DFT results

Ru$_{3}$Co$_{2}$NiCu$_{2}$ (C222, No. 21), substitutional platinum on the cobalt site (site 2 of 2), site fraction 1/8 by r2SCAN meta-GGA -> near-Fermi-level density of states (DOS, window half-width ≈ 0.4 eV) 1.004 states/eV per atom, spin polarisation near the Fermi level -17.34 %, total magnetic moment per cell 22.95 μB, largest atomic spin magnetic moment 1.959 μB
C11b Cr2Al (I4/mmm), Na substituting for Cr, 1 in 18 by r2SCAN meta-GGA -> near-Fermi-level density of states (DOS, window half-width ≈ 0.4 eV) 0.714 states/eV per atom
ZrIr$_{2}$ (I4$_{1}$/amd, No. 141) by r2SCAN meta-GGA -> near-Fermi-level density of states (DOS, window half-width ≈ 0.4 eV) 0.581 states/eV per atom
Na$_{3}$HgF$_{6}$ (R3, No. 146) by r²SCAN+D4 (remark: doubtful: the average over energy may be far from the value at the Fermi level itself, and can even change the other way) -> near-Fermi-level density of states (DOS, window half-width ≈ 0.4 eV) 0.549 states/eV per atom
rhombohedral Bi, substitutional cadmium dopant, site fraction 1/32 by DFT (PBEsol) -> near-Fermi-level density of states (DOS, window half-width ≈ 0.4 eV) 0.356 states/eV per atom
GeSi$_{5}$C$_{6}$ (Cm, No. 8), substitutional aluminum on the silicon site (site 4 of 5), doped with 4% aluminum by HISS -> near-Fermi-level density of states (DOS, window half-width ≈ 0.4 eV) 0.052 states/eV per atom
BaCaNi2Si2 (P4mm) by DFT-LDA -> near-Fermi-level density of states (DOS, window half-width ≈ 0.4 eV) 0.714 states/eV per atom
TaW$_{2}$CN$_{2}$ (P3m1, No. 156), neutral vacant nitrogen site (next to 3 Ta and 3 W), supercell size: 24 atoms by LAK -> near-Fermi-level density of states (DOS, window half-width ≈ 0.4 eV) 0.271 states/eV per atom
BaAg$_{2}$Ga$_{3}$ (P6/mmm, No. 191) by r2SCAN meta-GGA -> near-Fermi-level density of states (DOS, window half-width ≈ 0.4 eV) 0.364 states/eV per atom, G$_{H}$ 30.80 GPa, E$_{Hill}$ 79.29 GPa, single-crystal elastic constant C11 91.89 GPa, single-crystal elastic constant C12 44.27 GPa, single-crystal elastic constant C13 41.31 GPa
Ag$_{6}$Zn$_{6}$Sn (C2/m, No. 12), neutral tin-on-zinc antisite defect (site 2 of 2), supercell size: 26 atoms by HISS -> near-Fermi-level density of states (DOS, window half-width ≈ 0.4 eV) 0.198 states/eV per atom
Y4AuAsSe2 (P2/m), neutral Y vacancy (next to 2 As, 1 Au and 3 Se), 32-atom cell by HSE06 hybrid DFT -> near-Fermi-level density of states (DOS, window half-width ≈ 0.4 eV) 0.455 states/eV per atom
EuZn11 (I41/amd), Ni substituting for Zn (site 1 of 3), 1 in 22 by DFT (PBEsol) -> near-Fermi-level density of states (DOS, window half-width ≈ 0.4 eV) 0.789 states/eV per atom, spin polarisation near the Fermi level 67.87 %, total magnetic moment per cell 13.74 μB, largest atomic spin magnetic moment 6.738 μB
LaYCo2 (Amm2), neutral Co interstitial, 28-atom cell by DFT (PBEsol) -> near-Fermi-level density of states (DOS, window half-width ≈ 0.4 eV) 1.167 states/eV per atom, spin polarisation near the Fermi level -10.73 %, total magnetic moment per cell 2.23 μB, largest atomic spin magnetic moment 0.615 μB
Zr$_{2}$Ti$_{5}$NiSi$_{8}$ (Pm, No. 6) by HISS -> near-Fermi-level density of states (DOS, window half-width ≈ 0.4 eV) 0.351 states/eV per atom
Sr$_{2}$Pt$_{5}$Ag$_{5}$ (Pmmm, No. 47), substitutional nickel on the platinum site (next to 5 Ag and 3 Pt), site fraction 1/10 by DFT (PBEsol) -> near-Fermi-level density of states (DOS, window half-width ≈ 0.4 eV) 0.453 states/eV per atom
Pd$_{2}$SbTe$_{3}$ (P$\bar{3}$, No. 147), substitutional bismuth on the antimony site, site fraction 1/6 by BLYP -> near-Fermi-level density of states (DOS, window half-width ≈ 0.4 eV) 0.483 states/eV per atom
Hf$_{2}$NbCr$_{2}$C$_{5}$ (R3m, No. 160) by r2SCAN meta-GGA -> near-Fermi-level density of states (DOS, window half-width ≈ 0.4 eV) 0.298 states/eV per atom, spin polarisation near the Fermi level 40.40 %, largest atomic spin magnetic moment 2.137 μB
Hf$_{2}$TiCu$_{4}$Si$_{4}$ (C2/m, No. 12) by r2SCAN meta-GGA -> near-Fermi-level density of states (DOS, window half-width ≈ 0.4 eV) 0.411 states/eV per atom
UCoAs2 (P4/nmm), neutral N interstitial, 32-atom cell by BEEF-vdW -> near-Fermi-level density of states (DOS, window half-width ≈ 0.4 eV) 1.329 states/eV per atom, spin polarisation near the Fermi level 53.28 %, total magnetic moment per cell 17.52 μB, largest atomic spin magnetic moment 1.683 μB
BaMgInGa$_{3}$ (P3m1, No. 156) by optB86b-vdW -> near-Fermi-level density of states (DOS, window half-width ≈ 0.4 eV) 0.491 states/eV per atom
HfZrTi$_{2}$N$_{4}$ (R$\bar{3}$m, No. 166) by LDA (VWN) -> near-Fermi-level density of states (DOS, window half-width ≈ 0.4 eV) 0.395 states/eV per atom
Sc5SiS5 (C2/m), neutral S-on-Si antisite, 44-atom cell by vdW-DF3-opt1 -> near-Fermi-level density of states (DOS, window half-width ≈ 0.4 eV) 0.283 states/eV per atom
Sn$_{3}$Ge$_{3}$Si (Cm, No. 8), substitutional nitrogen on the germanium site (site 3 of 6), doped with 16.7% nitrogen by optB88-vdW -> near-Fermi-level density of states (DOS, window half-width ≈ 0.4 eV) 0.214 states/eV per atom
V$_{4}$AgGaC$_{2}$ (P$\bar{6}$m2, No. 187), substitutional nitrogen on the carbon site, site fraction 1/8 by r2SCAN meta-GGA -> near-Fermi-level density of states (DOS, window half-width ≈ 0.4 eV) 0.592 states/eV per atom
La$_{3}$FeGa$_{3}$Ge$_{2}$ (P31m, No. 157) by BEEF-vdW -> near-Fermi-level density of states (DOS, window half-width ≈ 0.4 eV) 0.558 states/eV per atom
YAg$_{9}$Bi$_{2}$ (P$\bar{1}$, No. 2), neutral vacant silver site (site 3 of 3), supercell size: 36 atoms by DFT (PBEsol) -> near-Fermi-level density of states (DOS, window half-width ≈ 0.4 eV) 0.453 states/eV per atom
YGe (Pnma, No. 62), substitutional antimony on the germanium site, site fraction 1/16 by HSE06 hybrid DFT -> near-Fermi-level density of states (DOS, window half-width ≈ 0.4 eV) 0.373 states/eV per atom
Sn$_{2}$AsTe (P$\bar{3}$m1, No. 164), neutral vacant tin site (next to 6 As), supercell size: 36 atoms by DFT (PBEsol) -> near-Fermi-level density of states (DOS, window half-width ≈ 0.4 eV) 0.440 states/eV per atom
Sn$_{2}$Ge$_{3}$ (Cm, No. 8), substitutional bismuth on the tin site (site 1 of 4), site fraction 1/12 by SOGGA -> near-Fermi-level density of states (DOS, window half-width ≈ 0.4 eV) 0.180 states/eV per atom
δ-AuSn (P63/mmc), Si substituting for Sn, 4.17% Si by HSEsol (remark: doubtful) -> near-Fermi-level density of states (DOS, window half-width ≈ 0.4 eV) 0.351 states/eV per atom
Mg$_{3}$Ag$_{3}$Sn (P6$_{3}$/m, No. 176), neutral vacant magnesium site, supercell size: 28 atoms by r²SCAN+SOC -> near-Fermi-level density of states (DOS, window half-width ≈ 0.4 eV) 0.277 states/eV per atom
Ba$_{2}$In$_{7}$Al (C222, No. 21) by r²SCAN+SOC -> near-Fermi-level density of states (DOS, window half-width ≈ 0.4 eV) 0.269 states/eV per atom